Calculated properties

MeCpH adsorbed on bare Cu(111) (coverage 1.14 per nm², intact) was studied in r2SCAN+rVV10, where its length of the shortest adsorbate-to-surface C-Cu bond equals 2.23 Å and its largest adsorption-induced change in C-C bond length equals 0.043 Å.